Calculated properties

We ran r²SCAN on Hf$_{3}$Ru$_{3}$GeSi$_{2}$ (P$\bar{6}$2m, no. 189) and found that its ħω_p is 4.07 eV, its rms electron group velocity at E$_{F}$ is 5.22 ×10⁵ m/s, its figure of merit ρ$_{0λ}$ is 16.1 ×10⁻¹⁶ Ω m², its minimum plasma frequency is 2.18 eV, its Drude plasma energy (maximum over directions) is 6.33 eV and its resistivity–mean free path product along the best axis is 7.13 ×10⁻¹⁶ Ω m².

We ran r²SCAN on Y$_{3}$In$_{4}$ (R$\bar{3}$, no. 148) and found that its ħω_p is 2.69 eV, its rms electron group velocity at E$_{F}$ is 3.29 ×10⁵ m/s, its figure of merit ρ$_{0λ}$ is 23.9 ×10⁻¹⁶ Ω m², its minimum plasma frequency is 2.51 eV, its Drude plasma energy (maximum over directions) is 3.02 eV and its resistivity–mean free path product along the best axis is 19.2 ×10⁻¹⁶ Ω m².

When TeSe (Fm-3m) is calculated with r2SCAN+rVV10, the ħω_p is 11.47 eV, the rms electron group velocity at E$_{F}$ is 16.1 ×10⁵ m/s and the figure of merit ρ$_{0λ}$ is 6.05 ×10⁻¹⁶ Ω m².

We ran r²SCAN on Ti$_{5}$Rh$_{4}$Ga (P4/mmm, no. 123) and found that its ħω_p is 4.48 eV, its rms electron group velocity at E$_{F}$ is 3.33 ×10⁵ m/s, its figure of merit ρ$_{0λ}$ is 8.70 ×10⁻¹⁶ Ω m², its minimum plasma frequency is 2.88 eV, its Drude plasma energy (maximum over directions) is 5.09 eV and its resistivity–mean free path product along the best axis is 6.84 ×10⁻¹⁶ Ω m².

We ran r²SCAN on CrCoIr$_{2}$ (Cmcm, no. 63) and found that its ħω_p is 4.65 eV, its rms electron group velocity at E$_{F}$ is 4.16 ×10⁵ m/s, its figure of merit ρ$_{0λ}$ is 10.3 ×10⁻¹⁶ Ω m², its minimum plasma frequency is 4.33 eV, its Drude plasma energy (maximum over directions) is 4.97 eV and its resistivity–mean free path product along the best axis is 8.84 ×10⁻¹⁶ Ω m².

We ran r²SCAN on CaCo2C2 (I4/mmm) and found that its ħω_p is 3.94 eV, its rms electron group velocity at E$_{F}$ is 5.50 ×10⁵ m/s, its figure of merit ρ$_{0λ}$ is 17.6 ×10⁻¹⁶ Ω m², its minimum plasma frequency is 3.65 eV, its Drude plasma energy (maximum over directions) is 4.07 eV and its resistivity–mean free path product along the best axis is 17.3 ×10⁻¹⁶ Ω m².

We ran r²SCAN on BaCaMg$_{2}$Au$_{4}$ (R$\bar{3}$m, no. 166) and found that its ħω_p is 4.88 eV, its rms electron group velocity at E$_{F}$ is 6.98 ×10⁵ m/s, its figure of merit ρ$_{0λ}$ is 15.6 ×10⁻¹⁶ Ω m², its minimum plasma frequency is 2.88 eV, its Drude plasma energy (maximum over directions) is 5.62 eV and its resistivity–mean free path product along the best axis is 12.2 ×10⁻¹⁶ Ω m².

When LaPdGa$_{11}$ (C2/m, no. 12) is calculated with r²SCAN, the ħω_p is 5.55 eV, the rms electron group velocity at E$_{F}$ is 7.75 ×10⁵ m/s, the figure of merit ρ$_{0λ}$ is 13.3 ×10⁻¹⁶ Ω m², the minimum plasma frequency is 4.97 eV, the Drude plasma energy (maximum over directions) is 6.01 eV and the resistivity–mean free path product along the best axis is 11.9 ×10⁻¹⁶ Ω m².

We ran r2SCAN+rVV10 on Pt2GeBi3 (Pm) and found that its ħω_p is 4.48 eV, its rms electron group velocity at E$_{F}$ is 8.17 ×10⁵ m/s, its figure of merit ρ$_{0λ}$ is 20.6 ×10⁻¹⁶ Ω m², its minimum plasma frequency is 3.53 eV, its Drude plasma energy (maximum over directions) is 5.03 eV and its resistivity–mean free path product along the best axis is 15.9 ×10⁻¹⁶ Ω m².

We ran r²SCAN on AgAuF2 (R-3m) and found that its ħω_p is 1.37 eV, its rms electron group velocity at E$_{F}$ is 2.66 ×10⁵ m/s, its figure of merit ρ$_{0λ}$ is 78.1 ×10⁻¹⁶ Ω m², its minimum plasma frequency is 1.32 eV, its Drude plasma energy (maximum over directions) is 1.46 eV and its resistivity–mean free path product along the best axis is 75.7 ×10⁻¹⁶ Ω m².

When MnGaGe (P4/nmm, no. 129) is calculated with r²SCAN, the ħω_p is 4.58 eV, the rms electron group velocity at E$_{F}$ is 5.50 ×10⁵ m/s, the figure of merit ρ$_{0λ}$ is 14.0 ×10⁻¹⁶ Ω m², the minimum plasma frequency is 4.45 eV, the Drude plasma energy (maximum over directions) is 4.64 eV and the resistivity–mean free path product along the best axis is 13.5 ×10⁻¹⁶ Ω m².

When HfZrCo$_{4}$B$_{4}$ (P4/mmm, no. 123) is calculated with r²SCAN, the ħω_p is 5.77 eV, the rms electron group velocity at E$_{F}$ is 6.26 ×10⁵ m/s, the figure of merit ρ$_{0λ}$ is 9.76 ×10⁻¹⁶ Ω m², the minimum plasma frequency is 4.66 eV, the Drude plasma energy (maximum over directions) is 7.52 eV and the resistivity–mean free path product along the best axis is 6.58 ×10⁻¹⁶ Ω m².

We ran r²SCAN on Ta$_{2}$PdGa$_{3}$ (P6$_{3}$/mmc, no. 194) and found that its ħω_p is 3.15 eV, its rms electron group velocity at E$_{F}$ is 4.17 ×10⁵ m/s, its figure of merit ρ$_{0λ}$ is 22.6 ×10⁻¹⁶ Ω m², its minimum plasma frequency is 2.74 eV, its Drude plasma energy (maximum over directions) is 3.83 eV and its resistivity–mean free path product along the best axis is 15.5 ×10⁻¹⁶ Ω m².

When Sr2NiCuSn4 (Amm2) is calculated with r²SCAN, the ħω_p is 4.20 eV, the rms electron group velocity at E$_{F}$ is 6.52 ×10⁵ m/s, the figure of merit ρ$_{0λ}$ is 18.9 ×10⁻¹⁶ Ω m², the minimum plasma frequency is 3.42 eV, the Drude plasma energy (maximum over directions) is 4.63 eV and the resistivity–mean free path product along the best axis is 15.1 ×10⁻¹⁶ Ω m².

We ran r²SCAN on Mg$_{3}$PdAl$_{3}$Si$_{2}$ (P$\bar{6}$2m, no. 189) and found that its ħω_p is 4.37 eV, its rms electron group velocity at E$_{F}$ is 8.26 ×10⁵ m/s, its figure of merit ρ$_{0λ}$ is 22.3 ×10⁻¹⁶ Ω m², its minimum plasma frequency is 3.91 eV, its Drude plasma energy (maximum over directions) is 5.17 eV and its resistivity–mean free path product along the best axis is 17.8 ×10⁻¹⁶ Ω m².

We ran r²SCAN on SnVSe$_{2}$ (P6$_{3}$/mmc, no. 194) and found that its ħω_p is 3.92 eV, its rms electron group velocity at E$_{F}$ is 5.66 ×10⁵ m/s, its figure of merit ρ$_{0λ}$ is 24.3 ×10⁻¹⁶ Ω m², its minimum plasma frequency is 1.73 eV, its Drude plasma energy (maximum over directions) is 4.64 eV and its resistivity–mean free path product along the best axis is 19.4 ×10⁻¹⁶ Ω m².

When Ta$_{5}$Ga$_{2}$Sb (Fmmm, no. 69) is calculated with r²SCAN, the ħω_p is 2.95 eV, the rms electron group velocity at E$_{F}$ is 3.34 ×10⁵ m/s, the figure of merit ρ$_{0λ}$ is 20.1 ×10⁻¹⁶ Ω m², the minimum plasma frequency is 2.48 eV, the Drude plasma energy (maximum over directions) is 3.55 eV and the resistivity–mean free path product along the best axis is 14.7 ×10⁻¹⁶ Ω m².

We ran r²SCAN on ordered W$_{0.5}$Mo$_{0.5}$B (I$\bar{4}$m2, no. 119) and found that its ħω_p is 5.61 eV, its rms electron group velocity at E$_{F}$ is 6.40 ×10⁵ m/s, its figure of merit ρ$_{0λ}$ is 10.6 ×10⁻¹⁶ Ω m², its minimum plasma frequency is 4.74 eV, its Drude plasma energy (maximum over directions) is 6.00 eV and its resistivity–mean free path product along the best axis is 9.33 ×10⁻¹⁶ Ω m².

We ran r²SCAN on Ca$_{3}$NiCu$_{2}$Al$_{6}$ (R$\bar{3}$m, no. 166) and found that its ħω_p is 4.28 eV, its rms electron group velocity at E$_{F}$ is 6.27 ×10⁵ m/s, its figure of merit ρ$_{0λ}$ is 17.8 ×10⁻¹⁶ Ω m², its minimum plasma frequency is 3.68 eV, its Drude plasma energy (maximum over directions) is 4.55 eV and its resistivity–mean free path product along the best axis is 16.3 ×10⁻¹⁶ Ω m².

When ScPt$_{2}$Ga$_{2}$ (P2$_{1}$/m, no. 11) is calculated with r²SCAN, the ħω_p is 3.38 eV, the rms electron group velocity at E$_{F}$ is 4.87 ×10⁵ m/s, the figure of merit ρ$_{0λ}$ is 22.3 ×10⁻¹⁶ Ω m², the minimum plasma frequency is 2.23 eV, the Drude plasma energy (maximum over directions) is 4.20 eV and the resistivity–mean free path product along the best axis is 14.7 ×10⁻¹⁶ Ω m².

When LaMg10Pd2 (Fmmm) is calculated with r²SCAN, the ħω_p is 3.96 eV, the rms electron group velocity at E$_{F}$ is 5.16 ×10⁵ m/s, the figure of merit ρ$_{0λ}$ is 17.9 ×10⁻¹⁶ Ω m², the minimum plasma frequency is 3.59 eV, the Drude plasma energy (maximum over directions) is 4.50 eV and the resistivity–mean free path product along the best axis is 14.4 ×10⁻¹⁶ Ω m².

We ran r²SCAN on Sr2Ni3Ge5 (Ibam) and found that its ħω_p is 3.51 eV, its rms electron group velocity at E$_{F}$ is 4.72 ×10⁵ m/s, its figure of merit ρ$_{0λ}$ is 20.1 ×10⁻¹⁶ Ω m², its minimum plasma frequency is 3.24 eV, its Drude plasma energy (maximum over directions) is 3.67 eV and its resistivity–mean free path product along the best axis is 18.5 ×10⁻¹⁶ Ω m².

We ran r²SCAN on LaCoZnGa$_{2}$ (P4/mmm, no. 123) and found that its ħω_p is 1.45 eV, its rms electron group velocity at E$_{F}$ is 3.11 ×10⁵ m/s, its figure of merit ρ$_{0λ}$ is 83.7 ×10⁻¹⁶ Ω m², its minimum plasma frequency is 1.09 eV, its Drude plasma energy (maximum over directions) is 1.60 eV and its resistivity–mean free path product along the best axis is 67.3 ×10⁻¹⁶ Ω m².

When MnCrO4 (P2/c) is calculated with r2SCAN+U, the ħω_p is 0.62 eV, the rms electron group velocity at E$_{F}$ is 1.26 ×10⁵ m/s, the figure of merit ρ$_{0λ}$ is 176 ×10⁻¹⁶ Ω m², the minimum plasma frequency is 0.33 eV, the Drude plasma energy (maximum over directions) is 0.95 eV and the resistivity–mean free path product along the best axis is 79.9 ×10⁻¹⁶ Ω m².

When Mo$_{4}$Al$_{17}$ (C2/c, no. 15) is calculated with r²SCAN, the ħω_p is 2.27 eV, the rms electron group velocity at E$_{F}$ is 3.46 ×10⁵ m/s, the figure of merit ρ$_{0λ}$ is 40.5 ×10⁻¹⁶ Ω m², the minimum plasma frequency is 1.46 eV, the Drude plasma energy (maximum over directions) is 2.72 eV and the resistivity–mean free path product along the best axis is 29.6 ×10⁻¹⁶ Ω m².

When NiPdPt2 (P4/mmm) is calculated with r²SCAN, the ħω_p is 6.99 eV, the rms electron group velocity at E$_{F}$ is 6.20 ×10⁵ m/s, the figure of merit ρ$_{0λ}$ is 6.94 ×10⁻¹⁶ Ω m², the minimum plasma frequency is 6.08 eV, the Drude plasma energy (maximum over directions) is 7.41 eV and the resistivity–mean free path product along the best axis is 6.23 ×10⁻¹⁶ Ω m².

We ran r²SCAN on Ba$_{3}$MgIn (Cmcm, no. 63) and found that its ħω_p is 2.34 eV, its rms electron group velocity at E$_{F}$ is 3.86 ×10⁵ m/s, its figure of merit ρ$_{0λ}$ is 37.2 ×10⁻¹⁶ Ω m², its minimum plasma frequency is 1.16 eV, its Drude plasma energy (maximum over directions) is 2.78 eV and its resistivity–mean free path product along the best axis is 26.0 ×10⁻¹⁶ Ω m².

When KBa2Os3O12 (R-3m) is calculated with r²SCAN, the ħω_p is 0.93 eV, the rms electron group velocity at E$_{F}$ is 2.23 ×10⁵ m/s, the figure of merit ρ$_{0λ}$ is 134 ×10⁻¹⁶ Ω m², the minimum plasma frequency is 0.16 eV, the Drude plasma energy (maximum over directions) is 1.13 eV and the resistivity–mean free path product along the best axis is 90.4 ×10⁻¹⁶ Ω m².

When Sr$_{4}$Fe$_{3}$O$_{10}$ (I4/mmm, no. 139) is calculated with r2SCAN+U, the ħω_p is 2.59 eV, the rms electron group velocity at E$_{F}$ is 5.29 ×10⁵ m/s, the figure of merit ρ$_{0λ}$ is 45.1 ×10⁻¹⁶ Ω m², the minimum plasma frequency is 0.56 eV, the Drude plasma energy (maximum over directions) is 3.14 eV and the resistivity–mean free path product along the best axis is 30.9 ×10⁻¹⁶ Ω m².

We ran r²SCAN on perovskite CaRuO$_{3}$ and found that its ħω_p is 2.42 eV, its rms electron group velocity at E$_{F}$ is 2.59 ×10⁵ m/s, its figure of merit ρ$_{0λ}$ is 25.0 ×10⁻¹⁶ Ω m², its minimum plasma frequency is 2.29 eV, its Drude plasma energy (maximum over directions) is 2.57 eV and its resistivity–mean free path product along the best axis is 23.0 ×10⁻¹⁶ Ω m².

We ran r²SCAN on Ag9Au2Sb (P4/mmm) and found that its ħω_p is 6.64 eV, its rms electron group velocity at E$_{F}$ is 10.9 ×10⁵ m/s, its figure of merit ρ$_{0λ}$ is 12.6 ×10⁻¹⁶ Ω m², its minimum plasma frequency is 6.61 eV, its Drude plasma energy (maximum over directions) is 6.65 eV and its resistivity–mean free path product along the best axis is 12.4 ×10⁻¹⁶ Ω m².

When Ca$_{2}$AgAl (P2$_{1}$/m, no. 11) is calculated with r²SCAN, the ħω_p is 3.82 eV, the rms electron group velocity at E$_{F}$ is 4.97 ×10⁵ m/s, the figure of merit ρ$_{0λ}$ is 18.9 ×10⁻¹⁶ Ω m², the minimum plasma frequency is 2.35 eV, the Drude plasma energy (maximum over directions) is 5.53 eV and the resistivity–mean free path product along the best axis is 9.79 ×10⁻¹⁶ Ω m².